| Formula | Symmetry | Functional | Field gradient Vzz (Ir) [×10²¹ V/m²] | Field gradient's asymmetry (Ir) | Quadrupole coupling size (Ir) [MHz] | Highest NQR line (Ir) [MHz] |
|---|---|---|---|---|---|---|
| BaNiIr2 | R-3m | r2SCAN | 22.1 | 0.00 | 436 | 218 |